According to DFT (PBEsol), TaCo$_2$ in Fd$\bar{3}$m has a frequency of the lowest Γ-point optical mode (negative values denote imaginary frequencies) of -66.57 cm⁻¹.

According to DFT-LDA, ScInN2 in P4/mmm (-0.5% uniaxial strain along [110]) has a frequency of the lowest Γ-point optical mode (negative values denote imaginary frequencies) of 148.0 cm⁻¹.

At the rigid-ion Morse (force field) level, Ca$_4$ZnO$_5$ in R$\bar{3}$m shows a frequency of the lowest Γ-point optical mode (negative values denote imaginary frequencies) of 44.96 cm⁻¹.

At the PET-OMAD-S (machine-learned potential) level, SiC$_2$ (silicon dicarbide) in P$\bar{3}$m1 ((0001)-plane biaxial strain: -0.5%) shows a frequency of the lowest Γ-point optical mode (negative values denote imaginary frequencies) of 187.6 cm⁻¹.

According to DFT (PBE), In3GaP4 in P-4m2 (-0.8% biaxial strain in the (001) plane) has a frequency of the lowest Γ-point optical mode (negative values denote imaginary frequencies) of 58.14 cm⁻¹.

At the MACE-MPA-0 (machine-learned potential) level, HfSi3C4 in P-4m2 shows a frequency of the lowest Γ-point optical mode (negative values denote imaginary frequencies) of 91.19 cm⁻¹.

According to PBE+D3(BJ), InGaSe$_2$ in P6$_3$mc has a frequency of the lowest Γ-point optical mode (negative values denote imaginary frequencies) of 18.18 cm⁻¹.

At the DFT (PBEsol) level, InAl$_5$P$_6$ in P3m1 (constrained to the InAl$_5$As$_6$ lattice) shows a frequency of the lowest Γ-point optical mode (negative values denote imaginary frequencies) of 48.06 cm⁻¹, a ⟨ε$_∞$⟩ of 9.179 and a long-wavelength refractive index n$_∞$ averaged over polarisation directions of 3.030.

According to PET-OMat-S (machine-learned potential), TiGa in P4/mmm (on the lattice of MnGa) has a frequency of the lowest Γ-point optical mode (negative values denote imaginary frequencies) of 262.0 cm⁻¹.

At the DFT (PBE) level, CaF2-type cobalt disilicide (+1.5% biaxial strain in (001), no Poisson relaxation) shows a frequency of the lowest Γ-point optical mode (negative values denote imaginary frequencies) of 300.3 cm⁻¹.

According to DFT (PBEsol), PdTe$_2$ (palladium ditelluride) in P$\bar{3}$m1 (external pressure of 4 GPa) has a frequency of the lowest Γ-point optical mode (negative values denote imaginary frequencies) of 93.86 cm⁻¹.

At the MACE-MPA-0 (machine-learned potential) level, delta′-niobium nitride in P6$_3$/mmc shows a frequency of the lowest Γ-point optical mode (negative values denote imaginary frequencies) of 189.0 cm⁻¹.

According to PET-OMat-S (machine-learned potential), SrVAs$_2$ in I4/mmm has a frequency of the lowest Γ-point optical mode (negative values denote imaginary frequencies) of -148.2 cm⁻¹.

According to DFT (PBEsol), rhombohedral aluminum carbide ((11$\bar{2}$0)-plane biaxial strain: +3.6%) has a frequency of the lowest Γ-point optical mode (negative values denote imaginary frequencies) of 163.5 cm⁻¹.

At the EAM (force field) level, TiMo$_3$Fe$_8$ in P3m1 shows a frequency of the lowest Γ-point optical mode (negative values denote imaginary frequencies) of 101.1 cm⁻¹.

At the DFT (PBEsol) level, Zr$_2$GeSiS$_2$ in P$\bar{4}$m2 shows a frequency of the lowest Γ-point optical mode (negative values denote imaginary frequencies) of 129.6 cm⁻¹.

At the DFT (PBEsol) level, KSnH3 in Pm-3m shows a frequency of the lowest Γ-point optical mode (negative values denote imaginary frequencies) of -1035 cm⁻¹.

According to rigid-ion Morse (force field), Sr$_2$ZrTiO$_6$ in P4/mmm (external pressure of 15 GPa) has a frequency of the lowest Γ-point optical mode (negative values denote imaginary frequencies) of -134.4 cm⁻¹.

At the DFT (PBE) level, TiNiSi in F-43m (-3.6% biaxial strain in the (110) plane) shows a frequency of the lowest Γ-point optical mode (negative values denote imaginary frequencies) of 297.8 cm⁻¹.

At the MACE-MPA-0 (machine-learned potential) level, Eu2SeTe in P4/mmm shows a frequency of the lowest Γ-point optical mode (negative values denote imaginary frequencies) of 44.31 cm⁻¹.

According to DFT (PBE), a two-dimensional (2D) nanosheet of MoTe$_2$ (molybdenum ditelluride) has a frequency of the lowest Γ-point optical mode (negative values denote imaginary frequencies) of 111.7 cm⁻¹.

At the PET-OMat-S (machine-learned potential) level, Sr2Ag5Zn5 in P6mm shows a frequency of the lowest Γ-point optical mode (negative values denote imaginary frequencies) of 56.40 cm⁻¹.

According to PET-OMAD-S (machine-learned potential), Ga4PAs2Sb in I-42m has a frequency of the lowest Γ-point optical mode (negative values denote imaginary frequencies) of 74.36 cm⁻¹.

According to r2SCAN+rVV10, SnO in Pmn21 has a frequency of the lowest Γ-point optical mode (negative values denote imaginary frequencies) of 103.2 cm⁻¹.